{"compound": "(2×1) Si(100) with one chlorine atom chemisorbed on each atom of the surface dimers", "system": "etch step (*Si)2SiCl2 + H2O(g) → (*Si)SiCl2(OH) + *SiH (H2O breaking the Si-Si back bond; once the site has reacted with 1 Cl2), computational cell spanning 1.18 nm² in the surface plane", "method": "r2SCAN+rVV10", "remark": "includes the strain of a crowded layer", "change in the slab's outward dipole per simulation cell on going from the unreacted surface to the saddle point [e Å]": 0.26, "q_Hirshfeld(reacting O, TS) [e]": -0.15, "q_Hirshfeld(reacting H, TS) [e]": 0.12, "dipole change Δμ per cell along the outward surface normal (adsorbed-product state minus starting surface) [e Å]": 0.06}
{"compound": "low-quartz SiO2 (0001) surface capped with F at 9.7 atoms per nm²", "system": "etch step (*O)SiF3 + FNO(g) → *ONO + SiF4(g) (FNO breaking the last Si-O back bond; once the site has reacted with 1 HF), computational cell spanning 1.44 nm² in the surface plane", "method": "r2SCAN+rVV10", "outward dipole difference per cell, μ_final − μ_initial, between the surfaces after and before the step, with any gaseous product desorbed [e Å]": 0.23}
{"compound": "β-Si3N4(0001) (NH2: 6.0 nm⁻², NH: 6.0 nm⁻²)", "system": "etch step (*N)2(*NH)Ge(NH2) + HF(g) + H2O(g) → (*N)2(*NH)GeF + H2O(g) + NH3(g) (HF replacing NH2, with H2O as the proton's relay; Ge in place of the reacting Si atom), computational cell spanning 1.50 nm² in the surface plane", "method": "r2SCAN+rVV10", "outward dipole difference per cell, μ_final − μ_initial, between the surfaces after and before the step, with any gaseous product desorbed [e Å]": -0.19}